Formula, Symmetry, Case, Functional, Remark, Result
monoclinic HfO2, P21/c, "S_{O}–W_{Hf} center, charge +2, on the O site with 3 Hf at 2.04 to 2.14 Å, atom: S with 1 W at 2.28 Å, 4 Hf at 2.43 to 3.21 Å and 7 O at 2.60 to 2.92 Å, part of the defect", r2SCAN, -, S Bader charge q (ground state) -0.90 e
gas-phase dissociative electron attachment e⁻ + Mg(NH2)(NHtBu) → Mg(NH2)⁻ + NHtBu, -, -, CCSD(T)//ωB97X-D3(BJ), not checked against measurements, minimum energy thermochemically required for the reaction at 0 K 2.33 eV
H* on Ru(10-15) with 11.8 pre-adsorbed H* per nm², -, A = 1.69 nm², r2SCAN+rVV10//rev-vdW-DF2, the same calculation in rev-vdW-DF2 missed its lab check on clean surfaces, formation energy relative to H2(g) -0.47 eV
reaction ScCp2Cl(g) + 5/14 Si3H8(g) → ScSi(s) + 2 CpH(g) + 1/14 SiCl2(g) + 6/7 HCl(g), -, -, rev-vdW-DF2, "this method missed its lab check, putting depositions too far uphill", "reaction energy without zero-point or thermal corrections 2.34 eV; ΔG_rxn (200 °C, each gas at 1 bar) 1.40 eV; ΔG_rxn (300 °C, each gas at 1 bar) 1.19 eV; ΔG_rxn (400 °C, each gas at 1 bar) 1.00 eV"
wurtzite GaN, -, "Au_{i}, 0 charge state, S = 1/2, symmetry close to C1", PBEsol on HSE06 geometries, -, sum of Au atomic spin populations 0.01 electrons; sum of Ga atomic spin populations 0.49 electrons; sum of N atomic spin populations 0.50 electrons
Ni2Si, Pnma, "Co2Si-type, b < a < c, (010)[001] shear, all other stress components relaxed", r2SCAN, -, relative volume change at 1.4% shear strain 0.0 %; relative volume change at 3.5% shear strain 0.1 %; relative volume change at 7% shear strain 0.2 %; relative volume change at 10.5% shear strain 0.6 %; relative volume change at 14% shear strain 0.8 %; relative volume change at 17.5% shear strain 1.0 %
gas-phase reaction Pt(C5H7O2)2 + O → Pt(CH3C(O)CHC(CH2)O)(C5H7O2) + OH, -, acac: acetylacetonate, PBE0-D3(BJ)//ωB97X-D3(BJ), the same calculation in ωB97M-V missed its lab check on transition metals' reaction enthalpies, molar reaction enthalpy ΔrH at T = 298 K -44.6 kJ/mol
tetragonal (P42/nmc) phase of ZrO2 with cation-site Al on 6.25% of cation sites and anion-site Cl on 3.12% of anion sites, -, "relaxed lattice parameters and positions (zero stress), one Zr30Al2O62Cl2 SQS, no configurational averaging", HSE06, "not checked against measurements; the tetragonal cell is distorted, and is tetragonal only on average", pseudocubic short-axis length 5.096 angstrom; intermediate pseudocubic lattice parameter 5.113 angstrom; longest edge of the pseudocubic cell 5.274 angstrom
"Si(100)-(2×1), with one H on each dimer atom", -, "reaction Si-H* + Ta(NtBu)(NEt2)3 → Si-Ta(NtBu)(NEt2)2* + HNEt2 (ligand exchange on a hydrogen-ended surface), 1.18 nm² cell", RPBE//r2SCAN+rVV10, not checked against measurements, "energy change on reactant adsorption (adsorbed minus separated) 0.53 eV; reaction energy from separated reactants to separated products 0.88 eV; reaction energy ΔE at the best site sampled, with reactants and products at infinite separation 0.51 eV; reaction energy ΔEr before product desorption, referenced to the separated reactants 1.95 eV; desorption energy of the gas-phase product -1.07 eV"
"Ge/Ce co-substituted Pca2₁ ZrO2 (Ge on 6.25% of cation sites, Ce on 6.25% of cation sites)", -, "relaxed lattice parameters and positions (zero stress), one Zr28Ge2Ce2O64 SQS, no configurational averaging", HSE06 on r2SCAN+rVV10 geometries, not checked against measurements, computed bandgap energy (counting any defect levels) 3.99 eV
pristine β-Si3N4(0001), -, "Cl atom (bonded to Si, and to Si of the surface; Cl-Si 2.22 Å, Cl-surface Si 2.25 Å; one of 2 alike) of intact adsorbed SiHCl3, areal coverage of 0.67 per square nanometer", HSE06 ΔSCF on r2SCAN+rVV10 geometries, "not checked against measurements; the surface is metastable, as it has a lower form; at best metastable, as a reacted form is lower", Cl 2p3/2 core-electron binding energy shift (ΔCEBE) relative to Cl bound to Si in an isolated SiHCl3 molecule -0.01 eV
ordered Hf0.5Zr0.5O2, Pc, "Al_{Zr}–H_{i} center, polar o-phase, (001) planes stacked Hf/Zr/Hf/Zr, q = +1, spin state S = 1/2, local symmetry ~C1", DD-PBE0 on HSE06 geometries, "a lower, rearranged state exists", sum of Al atomic spin populations 0.00 electrons; sum of H atomic spin populations 0.00 electrons; sum of Hf atomic spin populations -0.01 electrons; sum of O atomic spin populations 1.03 electrons; sum of Zr atomic spin populations -0.02 electrons
a-InGaZnO (In:Ga:Zn = 4:1:1), -, "In atom (bonded to 6 O; 3.82 Å from the defect) at interstitial H (charge +1; as a hydroxyl; nearest metals Ga at 2.6 Å, In at 2.6 Å, In at 2.8 Å, In at 3.0 Å and In at 3.3 Å)", LAK on r2SCAN geometries, "such values missed their lab check, which had only other elements; a learned potential made the glass; the structure isn't a minimum in HSE06; includes a lasting rearrangement of the glass", indium-115 quadrupolar coupling C_Q 271 MHz
reaction Rh(EtCp)(cod)* → Rh(cod)* + (EtCp)* on Rh(211) precovered with 7.3 CO per nm², -, "1.78 nm² cell, cod: 1,5-cyclooctadiene", RPBE//rev-vdW-DF2, the clean surface was searched harder than the layer, "TS energy shift, covered minus clean surface, gas-referenced 2.50 eV"
clean Ir(111), -, "band of the skeletal bend at CH bonded to two C and Co (mixed with the bend of CH bonded to two C and Co; the higher in wavenumber of 2 such; one mode per cell) at the reacting site after the step CoCp(CO)2 → Co(C5H5)(CO)* + CO*, simulation cell of 1.0 nm²", PBEsol, not checked against measurements; the product may have lower forms, absolute IR intensity A per cell (E-field perpendicular to the surface) 1.9 km/mol
a-InGaZnO (In:Ga:Zn = 2:1:3), -, "O atom (bonded to 2 In and 1 Zn; to 1 In, 1 Ga and 1 Zn without the defect; 2.88 Å from the defect) at an O vacancy (charge +2; the missing O was bonded to 1 Ga and 2 Zn; nearest metals Zn at 2.0 Å, Ga at 2.4 Å, Zn at 2.7 Å, Zn at 2.8 Å and Ga at 3.3 Å)", LAK on r2SCAN geometries, such values missed their lab check; a learned potential made the glass; includes a lasting rearrangement of the glass, ¹⁷O QCC (C_Q) 4.93 MHz
fluorine substituting for oxygen in amorphous indium zinc oxide with In:Zn = 1:5, -, "charge +1, as a fluoride ion, with F bonded to Zn at 2.07 Å, In at 2.23 Å, Zn at 2.24 Å", r2SCAN, a learned potential made the glass, "ω_max of the defect (harmonic, host fixed) 301 cm^-1; atoms-in-molecules (AIM) charge on that fluorine atom -0.80 e"
gaseous IrH(CH3)Cl3, -, -, r2SCAN-D4//ωB97X-D3(BJ), "a species has a lower, rearranged form; strong spin-orbit coupling is left out", ET − ES -0.3 kJ/mol
reaction Co(iPr-dad)2* → Co(CH3CH(CH3)NCHCNCH(CH3)CH3)(iPr-dad)* + H* on Si-terminated CoSi2(111) precovered with 0.7 iPr-dad per nm², -, "1.49 nm² cell, iPr-dad: 1,4-diisopropyl-1,4-diazabutadiene", harmonic transition-state theory on r2SCAN+rVV10//rev-vdW-DF2, "the same calculation in rev-vdW-DF2 missed its lab check on clean surfaces' barriers; any barrier to entering the layer is left out; may be too fast, as any rise to the separated fragments isn't counted", "log10(sr) at 300 °C, with sr the reactive sticking coefficient without blocking by the layer -6.6"
In-Ga-O in the amorphous phase (In:Ga at. ratio 1:2), -, "In atom (bonded to 5 O; to 6 O without the defect; 2.44 Å from the defect) at an O vacancy (charge 0; the missing O was bonded to 3 In and 1 Ga; nearest metals In at 1.7 Å, Ga at 2.1 Å, In at 2.3 Å, In at 2.4 Å and Ga at 3.0 Å)", LAK on r2SCAN geometries, "such values missed their lab check, which had only other elements; a learned potential made the glass", indium-115 quadrupolar coupling C_Q -240 MHz
antipolar orthorhombic (Pbca) HfO2 with Ca on 6.25% of the cation sites and Nb on 12.5% of the cation sites, -, "stress-free, one quasi-random Hf26Nb4Ca2O64 cell", r2SCAN, not checked against measurements, pseudocubic short-axis length 5.005 angstrom; intermediate pseudocubic lattice parameter 5.071 angstrom; longest edge of the pseudocubic cell 5.232 angstrom
"InAlP2:C (space group P-4m2) with C substituting 1.56% of P, [C_P] = 3.4×10²⁰ cm⁻³", -, "periodically doped ordered alloy, neutral impurities, r2SCAN cell parameters from before doping, excluding SOC", r2SCAN, not checked against measurements, "rms hole–defect scattering matrix element of the dopant multiplied by supercell volume Ω, for q = 0.48 Å⁻¹ at 0.17 eV from the valence band maximum 50 eV Å³"
a-InGaZnO (In:Ga:Zn = 1:1:2), -, "O atom (neighbours Ga at 1.79 Å (which has 4 O), Ga at 1.80 Å (4 O)), defect-free quenched configuration #7, spectral broadening 1 eV, measured ZnO peak used as the energy calibration standard", LAK with a full core hole on r2SCAN geometries, such values missed their lab check; a learned potential made the glass, leading-edge position of the O K-edge XAS at σ_abs = 0.25 Mb 531.73 eV; centroid energy of the O K-edge absorption spectrum between 528 and 548 eV 538.30 eV; O K-edge NEXAFS peak position (1st of 2) 534.5 eV; O K-edge XAS peak position (peak 2 of 2) 544.4 eV
a-InGaZnO (In:Ga:Zn = 1:4:1), -, "Ga atom (bonded to 4 O; to 5 O without the defect; 2.50 Å from the defect) at interstitial H (charge -1; as a hydroxyl; nearest metals Ga at 2.5 Å, Ga at 2.5 Å, Ga at 2.7 Å, Ga at 2.9 Å and Zn at 2.9 Å)", HSE06 on r2SCAN geometries, "such values missed their lab check; a learned potential made the glass; metals trap two of the electrons, and in HSE06 such forms are almost never as stable as charge +1; includes a lasting rearrangement of the glass", ⁷¹Ga QCC (C_Q) -22.4 MHz
gas-phase oxidative addition RhCp + SiHCl3 → RhH(SiCl3)Cp, -, -, ωB97X-D3(BJ), an atom bridges the metal and another atom in the product, "separation in the product of the silicon and hydrogen atoms whose bond was cleaved 2.25 angstrom; product Mayer bond order for the broken silicon–hydrogen bond 0.16; r_Rh–Si (new bond, product geometry) 2.18 angstrom; Rh–Si Mayer bond order in the product (new bond) 0.99; r_Rh–H (new bond, product geometry) 1.56 angstrom; Rh–H Mayer bond order in the product (new bond) 0.76"
Al(CH3)2(Cp)* → Al(CH3)(Cp)* + CH3* on the Al/Co-terminated CoAl(110) surface, -, -, r2SCAN+rVV10//rev-vdW-DF2, "the same calculation in rev-vdW-DF2 missed its lab check; an adsorbate's ring lies on the surface, and has nearly left its metal; no saddle, as the path falls straight to the products; the slab's lower magnetic state isn't used", "activation energy along the proposed path, from the adsorbed reactant 0.07 eV"
4H-SiC, -, "S_{C}–V_{Si} center, ground-state configuration in each charge state", HSE06, the spin is unsure; not checked against measurements, "formation energy relative to the unstrained crystal at -1.5% hydrostatic volume strain, defect charge 0 159 meV; formation energy relative to the unstrained crystal at +1.5% hydrostatic volume strain, defect charge 0 -168 meV; formation energy at -2% (001) biaxial strain relative to the unstrained crystal, q = 0 342 meV; formation energy at +2% (001) biaxial strain relative to the unstrained crystal, q = 0 -505 meV; formation energy at -1% strain under [100] uniaxial stress relative to the unstrained crystal, charge state 0, energetically most favourable orientation 74 meV; formation energy at +1% strain under [100] uniaxial stress relative to the unstrained crystal, charge state 0, energetically most favourable orientation -95 meV"
GaSb, F-43m, "Si_Sb at the Sb core of the 30° Shockley partial dislocation, Burgers vector 1/6⟨112⟩, line along ⟨110⟩, glide plane (111), core structure: glide set, with its core atoms paired along the line, one defect per 17.3 Å of line", r2SCAN, -, "nearest-neighbor distance of Si in bulk, q = -1 2.42 angstrom; Löwdin partial charge of Si in the bulk for the -1 charge state -0.01 e"
vapor-phase ligand redistribution TaI5 + Al(N(CH3)2)3 → Ta(N(CH3)2)I4 + Al(N(CH3)2)2I, -, -, ωB97X-D3(BJ), -, r(Ta–I) of the reacting bond in the first reactant 2.61 angstrom; Ta–I Mayer bond order in the first reactant (reacting bond) 1.26; Ta partial charge in the first reactant (Hirshfeld scheme) 0.34 e; length of the reacting Al–N bond in the second reactant 1.78 angstrom; Mayer bond order of the reacting Al-N bond in the second reactant 1.11; q_Hirshfeld(Al) in reactant 2 0.58 e
"hydroxylated wurtzite ZnO(10-10), with 3.0 terminal OH, 3.0 bridging OH and 3.0 H2O per nm² of surface", -, "surface O atom (bonded to H and Zn, and to Hf of the adsorbate; accepting an H bond from O; 0.1 Å above the adsorbate-free surface's top heavy atom) beside the adsorbed product of the step O-H* + Hf(NEtMe)4 → O-Hf(NEtMe)3* + HNEtMe, areal coverage of 0.75 per square nanometer", r2SCAN on r2SCAN+rVV10 geometries, the product may have lower forms, "ground-state q_Bader(O) -1.32 e; Bader charge on O in the core-hole state, including the charge of the hole -0.84 e"
"hydroxylated α-Al2O3(0001) (5.1 terminal OH nm⁻², 5.1 bridging OH nm⁻²)", -, "reaction O-H* + InMe3 → O-InMe2* + CH4 (first ligand exchange), simulation cell of area 1.37 nm²", transition-state theory on RPBE//r2SCAN+rVV10, r2SCAN+rVV10 missed its lab check on barriers, lg(r/s⁻¹) per vacant site for reaction from the gas phase at 100 °C and 1 Torr -11.9; lg(r/s⁻¹) per vacant site for reaction from the gas phase at 200 °C and 1 Torr -9.5; lg(r/s⁻¹) per vacant site for reaction from the gas phase at 300 °C and 1 Torr -7.9; lg(r/s⁻¹) per vacant site for reaction from the gas phase at 400 °C and 1 Torr -6.8
wurtzite GaN with Mg on 4.17% of the cation sites and Sn on 4.17% of the cation sites, -, "stress-free, one quasi-random Ga44Mg2Sn2N48 cell, uniform polarization reversal through the layered hexagonal structure", HSE06 on r2SCAN+rVV10 geometries, not checked against measurements, barrier height for polarization switching 452.1 meV per formula unit